DFT results

3C-silicon carbide, boron–boron complex (B_C–B_Si), 3C polytype, charge 0, C3v symmetry
functional: r2SCAN meta-GGA
⟨d(B–C)⟩ over 3 C neighbours of the defect B closest to C: 1.642 angstrom
⟨d(B–Si)⟩ over 3 Si neighbours of the defect B closest to Si: 1.921 angstrom
net integrated spin magnetization: 0 μ_B